Simulation summary

Crystal  Case  Theory  Remark  C 1s binding energy (referenced to the Fermi level, calibrated to one measured line) [eV]
adsorbate-free Rh (111) facet  C atom (in CH3Ga; bonded to 3 H and Ga) of reacted GaMe3 (split into CH3Ga (on Rh) and 2 × CH3 (on Rh)), at a coverage of 1.01/nm²  RPBE ΔSCF on r2SCAN+rVV10 geometries  its lab check passed, but had no case like this; other products may be lower  283.85